{"compound": "La- and Ta-codoped o-Hf0.5Zr0.5O2 (Pca2₁), La at 6.25% and Ta at 6.25% of the cation sublattice", "system": "(001) film at -2% biaxial strain, one quasi-random Hf14Zr14La2Ta2O64 cell", "method": "r²SCAN", "remark": "not checked against measurements", "average clamped static dielectric constant": 23.9, "static dielectric constant perpendicular to the film plane at constant strain": 25.8, "average high-frequency dielectric constant ε∞": 4.92, "low-frequency dielectric constant along [100], the long axis, at constant strain": 20.6, "clamped static relative permittivity along b": 25.3, "static dielectric constant along the polar c axis at fixed strain": 25.8}
{"compound": "SiO2(101) in the α-cristobalite phase functionalized with Si-H groups at 4.9 nm⁻²", "system": "aniline adsorbed, 1.63 nm² cell, gas at 10 Pa", "method": "transition-state theory on r2SCAN+rVV10", "remark": "not checked against measurements", "log10(equilibrium coverage) of the molecularly adsorbed species at 250 °C, as a fraction of sites and with reactions neglected": -8.9}
{"compound": "O_i near the a-SiO2/a-InGaZnO4 interface", "system": "6.2 Å into the amorphous InGaZnO4 from interface 2, bonded to 1 In + 1 O + 1 Zn at charge +2, bonded to 2 Ga + 1 In + 1 Zn at charge -2", "method": "HSE", "remark": "one site in one model; a metastable level; includes a wider rearrangement of the stack; not converged with the cell's size; its depth differs with its charge; this method missed its lab check; includes rebonding", "vertical charge transition level above the VBM of amorphous InGaZnO4 (charge -1 → -2) [eV]": 3.32, "reorganisation energy released in charge state -2 after vertical charge transition from -1 [eV]": 1.88, "vertical charge transition level above the VBM of amorphous InGaZnO4 (charge -2 → -1) [eV]": 0.29, "reorganisation energy released in charge state -1 after vertical charge transition from -2 [eV]": 1.16, "configuration coordinate displacement ΔQ for the -1/-2 transition [amu^½ Å]": 17.0}
{"compound": "non-crystalline In–Ga–Zn oxide with [In]:[Ga]:[Zn] = 1:3:2", "system": "O atom (neighbours Ga at 1.98 Å (which has 5 O), Zn at 1.98 Å (4 O), Ga at 2.02 Å (3 O), Zn at 2.05 Å (4 O); 3.27 Å from the defect) at an O vacancy holding one H (charge -1; as H on metal; the missing O was bonded to 1 In, 1 Ga and 2 Zn; nearest metals Zn at 1.4 Å, Ga at 1.6 Å, Zn at 2.3 Å, In at 2.4 Å and Ga at 3.4 Å)", "method": "r²SCAN", "remark": "such values missed their lab check; a learned potential made the glass; it may ionize in a larger cell; metals trap two of the electrons, and in HSE06 such forms are almost never as stable as charge +1", "nuclear quadrupole coupling constant C_Q of ¹⁷O [MHz]": -2.04, "EFG tensor asymmetry": 0.43}